Calculated properties

With RPBE at r2SCAN's lattice, we obtain for Al on Y's site next to Ge on Y's site in cubic Y2O3 (space group Ia-3) (charge +1, C1 symmetry) an average distance between the defect Al atom and 2 neighboring O atoms of 1.871 Å.

With rev-vdW-DF2, we obtain for CH$_3$CH$_2$O adsorbed on the (110) face of molybdenum already covered with 2.3 cyclopentadienyl ligands per square nanometer (slab cell with a surface area of 1.75 nm²) (remark: this method missed its lab check on clean surfaces; the clean surface's cell may differ in width) a ΔE$_{ads}$ relative to the clean surface (positive = weaker adsorption) of 0.16 eV.

With r2SCAN meta-GGA, we obtain for unsaturated Si bond on an Si atom bonded to one Ge, one O and one Si near the interface of HfO$_2$/SiO$_2$ on Si$_{0.5}$Ge$_{0.5}$(001) with the in-plane lattice constant of Si (0.4 Å into the Si0.5Ge0.5 from interface 4, the lower (001) face of Si0.5Ge0.5 against SiO2, total charge 0, reaction: Si-H + HF → Si-F + H2) (remark: one path at one site in one model; not checked against measurements) an energy of the initial state with respect to a lone neutral passivated site and a free HF molecule of -0.57 eV, a saddle-point energy measured from the neutral passivated site and a gas-phase HF molecule at infinite separation of 1.03 eV, an energy of the final configuration relative to an isolated uncharged passivated centre and one HF molecule in vacuum of -1.56 eV and a reaction energy at infinite separation of reactants and products of -1.37 eV.

Calculations on the recoil ejection of SiF from the surface of Si(111) with singly terminated top-layer atoms (0.9 per nm² carrying F instead of Cl, any others keeping Cl) (SiF recoiling as a unit along the outward normal, bound to the surface by 3 Si–Si bonds, its Si initially 2.07 Å below the uppermost atom, 1.15 nm² supercell at 0 K) with r2SCAN meta-GGA yield a pre-kick average length of its Si-Si surface bonds of 2.35 Å, a Si-F bond distance internal to the group, pre-kick of 1.61 Å and a summed Bader atomic charges of the moiety before the momentum kick of -0.08 e.

Calculations on IrAl (CsCl prototype), Σ5 (310)[001] symmetric tilt GB, Ag on Ir site (area per solute atom of 0.85 nm²) with r2SCAN meta-GGA (remark: not checked against measurements) yield an E$_{seg}$ at the most stable segregation site, relative to a substitutional site in bulk IrAl (negative if bound) of -0.88 eV.

Calculations on an In atom (bonded to 6 O; 3.38 Å from the defect) at an O vacancy holding one H (charge -1; as H on metal; the missing O was bonded to 4 In; nearest metals In at 2.0 Å, In at 2.4 Å, Zn at 2.6 Å, In at 2.8 Å and In at 2.8 Å) in a-InGaZnO (In:Ga:Zn = 10:1:1) with r2SCAN meta-GGA (remark: not checked against measurements; a learned potential made the glass; it may ionize in a larger cell; metals trap two of the electrons, and in HSE06 such forms are almost never as stable as charge +1; includes a lasting rearrangement of the glass; without the cell's charged background, about 0.2 eV higher per unit of positive charge; with the core hole its sign may differ) yield an In 1s BE shift (initial state only) vs. mean In BE of the defect-free film of -0.24 eV and an In 1s binding energy shift in the initial-state approximation, relative to the same atom without the defect of 0.13 eV.

Calculations on a surface Ga atom (bonded to 3 O, and to N of the adsorbate; 1.3 Å below the adsorbate-free surface's top heavy atom) beside the adsorbed product of the step O-Sn(iPr)(NMe2)2* + H2O → O-Sn(iPr)(NMe2)(OH)* + HNMe2 (earlier: Sn(iPr)(NMe2)3 binds at O-H and loses NMe2 as HNMe2) on amorphous InGaZnO4 with 6.9 OH per nm² (coverage 0.86 per nm²) with PBEsol ΔSCF on r2SCAN+rVV10 geometries (remark: its lab check passed, but had no case like this; one small patch, and a learned potential made the glass; the surface is metastable, as it has a lower form; the product may have lower forms) yield a Ga 2p3/2 chemical shift referenced to the substrate's own Ga 2p3/2 line of 0.42 eV.

Calculations on the reaction Al(N(CH3)2)Cl* → AlCl* + N(CH3)2* on Al/Cu-terminated θ-CuAl2(101) with r2SCAN+rVV10//rev-vdW-DF2 (remark: this method puts whole depositions too far uphill) yield a reaction energy for separately adsorbed reactants and products of 0.18 eV.

Calculations on the reaction IrCl3* → IrCl2* + Cl* on Ir(111) precovered with 7.8 Si per nm² (1.03 nm² cell) with RPBE//rev-vdW-DF2 (remark: the surface itself rearranges) yield an E$_{TS}$ − E(gas-phase reactant) of -3.78 eV.

Calculations on the dissociation step *CHC(O)O → *CO$_2$ + *CH on the (111) facet of Pt with optB88-vdW//rev-vdW-DF2 (remark: not checked against measurements) yield a reaction energy for separately adsorbed reactants and products of -1.09 eV.

With CCSD(T)//ωB97X-D3(BJ), we obtain for the loss of NH$_3$ from SnF$_4$(NH$_3$) to give SnF$_4$ in the gas phase (remark: not checked against measurements) a dissociation energy at 0 K of 1.16 eV.

Calculations on the reaction N-SiH2(NHtBu)* + N → N-SiH(NHtBu)* + NH (hydrogen abstraction by a radical; following N-H* + SiH2(NHtBu)2 → N-SiH2(NHtBu)* + tBuNH2; the grafted Si is bonded to one NH of the surface) on β-Si$_3$N$_4$(0001) slab with 6.0 NH$_2$ and 6.0 NH surface sites per nm² (A$_{cell}$ = 1.50 nm²) with rev-vdW-DF2//r2SCAN+rVV10 (remark: not checked against measurements) yield an activation energy E$_a$ measured from the adsorbed state of 0.34 eV, an E(TS) − E(separated reactants) of 0.13 eV, a ΔE‡_rev (adsorbed products → TS) of 0.17 eV and an overall E$_a$ (max. rise from any state to a later state, incl. desorption) of 0.44 eV.